Computed values

An ultrathin sheet of trigonal ordered PdTeSe₀.₅S₀.₅ (P3m1, No. 156) (3 layers thick) was studied in r2SCAN+D3(BJ), where its mean distance to the nearest neighbour equals 2.572 Å, its height between the outermost atoms equals 27.26 Å and its mean spacing of the layers equals 9.824 Å.
Within DFT (PBEsol), orthorhombic Fe₅Al₂Si (Fmmm, No. 69) is found to have a density of states within about 0.4 eV of the Fermi level of 0.759 states/eV per atom and a largest spin moment on one atom of 2.104 μB.
Within r2SCAN+SOC, Re substituting for Ti in TiRh3 (Pm-3m) (1 in 8) is found to have a density of states within about 0.4 eV of the Fermi level of 0.712 states/eV per atom.
Within DFT-LDA, the (010) monoclinic Pb₅Sn₂Se₇ surface (C2/m, No. 12) (t_film = 13.4 Å) is found to have a theoretical smallest direct gap of 0.647 eV.
Pt at the Ru position in hexagonal Mg₃Ru₂Ga₃ (P6̄2m, No. 189) (substituted fraction x = 1/6) was studied in rev-vdW-DF2, where its density of states within about 0.4 eV of the Fermi level equals 0.471 states/eV per atom.
S at the C position in orthorhombic Sc₃CP (Cmcm, No. 63) (substituted fraction x = 1/6) was studied in MVS (remark: doubtful: the average over energy may be far from the value at the Fermi level itself, and can even change the other way), where its density of states within about 0.4 eV of the Fermi level equals 0.637 states/eV per atom.
Within HISS, the (100) orthorhombic K₂PdTe₂ surface (Immm, No. 71) (t_film = 8.0 Å) (remark: doubtful: it includes the strain energy of another functional's geometry) is found to have a surface energy of 0.62 J/m2.
cubic Ba₂ZrRuO₆ (Fm3̄m, No. 225) was studied in DFT-LDA, where its density of states within about 0.4 eV of the Fermi level equals 0.382 states/eV per atom, its spin polarisation near the Fermi level equals -24.92 % and its largest spin moment on one atom equals 1.153 μB.